{"formula": "La6RhGe2S14", "sg": "P1", "xc": "r2SCAN shifted to the HSE06 gap", "n(0)": 2.56, "ε_∞": 6.54, "RI at 589 nm": 2.75, "zero-frequency electronic birefringence Δn(0)": 0.046, "birefringence at 589 nm": 0.108, "energy at which direct absorption first reaches 1 per micrometre [eV]": 2.37}
{"formula": "Bi2N2Se3", "sg": "P-1", "xc": "r2SCAN+rVV10 shifted to the HSE06 gap", "n(0)": 3.34, "ε_∞": 11.2, "RI at 589 nm": 5.02, "zero-frequency electronic birefringence Δn(0)": 1.322, "birefringence at 589 nm": 3.366, "energy at which direct absorption first reaches 1 per micrometre [eV]": 1.58}
{"formula": "K6AtCl5", "sg": "C2/m", "xc": "r2SCAN+rVV10 shifted to the HSE06 gap", "n(0)": 1.61, "ε_∞": 2.58, "RI at 589 nm": 1.63, "zero-frequency electronic birefringence Δn(0)": 0.002, "birefringence at 589 nm": 0.002, "V-number": 38}
{"formula": "Na2CaPbCl6", "sg": "R3", "xc": "r2SCAN shifted to the HSE06 gap + SOC", "n(0)": 1.78, "ε_∞": 3.16, "RI at 589 nm": 1.82, "zero-frequency electronic birefringence Δn(0)": 0.018, "birefringence at 589 nm": 0.019, "V-number": 24}
{"formula": "Sr2CmOsO6", "sg": "P21/c", "xc": "r2SCAN shifted to the HSE06 gap", "n(0)": 2.25, "ε_∞": 5.05, "RI at 589 nm": 2.42, "zero-frequency electronic birefringence Δn(0)": 0.009, "birefringence at 589 nm": 0.021, "energy at which direct absorption first reaches 1 per micrometre [eV]": 2.59}
{"formula": "Li4PbSnO6", "sg": "C2", "xc": "r2SCAN shifted to the HSE06 gap", "n(0)": 1.93, "ε_∞": 3.74, "RI at 589 nm": 1.98, "zero-frequency electronic birefringence Δn(0)": 0.048, "birefringence at 589 nm": 0.051, "V-number": 26}
{"formula": "LiAcTh2N4", "sg": "Cmcm", "xc": "r2SCAN shifted to the HSE06 gap + SOC", "n(0)": 2.62, "ε_∞": 6.88, "RI at 589 nm": 2.84, "zero-frequency electronic birefringence Δn(0)": 0.149, "birefringence at 589 nm": 0.248, "energy at which direct absorption first reaches 1 per micrometre [eV]": 2.01}
{"formula": "C17H19IN2O", "sg": "P-1", "xc": "r2SCAN+rVV10 shifted to the HSE06 gap", "n(0)": 1.89, "ε_∞": 3.58, "RI at 589 nm": 2.02, "zero-frequency electronic birefringence Δn(0)": 0.475, "birefringence at 589 nm": 0.676, "V-number": 6.6}
{"formula": "KGdO2", "sg": "R-3m", "xc": "r2SCAN shifted to the HSE06 gap", "n(0)": 1.84, "ε_∞": 3.39, "RI at 589 nm": 1.87, "zero-frequency electronic birefringence Δn(0)": 0.083, "birefringence at 589 nm": 0.090, "V-number": 39}
{"formula": "Sr2GaVO6", "sg": "Fm-3m", "xc": "r2SCAN shifted to the HSE06 gap", "n(0)": 2.32, "ε_∞": 5.39, "RI at 589 nm": 2.49, "V-number": 9.3, "energy at which direct absorption first reaches 1 per micrometre [eV]": 2.99, "computed absorption onset energy minus bandgap [eV]": 0.17}
{"formula": "Ca2ZnHfS5", "sg": "Cmc21", "xc": "r2SCAN shifted to the HSE06 gap", "n(0)": 2.46, "ε_∞": 6.03, "RI at 589 nm": 2.63, "zero-frequency electronic birefringence Δn(0)": 0.090, "birefringence at 589 nm": 0.141, "energy at which direct absorption first reaches 1 per micrometre [eV]": 2.47}
{"formula": "NaReO4", "sg": "I41/a", "xc": "r2SCAN shifted to the HSE06 gap", "n(0)": 1.94, "ε_∞": 3.77, "RI at 589 nm": 1.99, "zero-frequency electronic birefringence Δn(0)": 0.008, "birefringence at 589 nm": 0.007, "V-number": 28}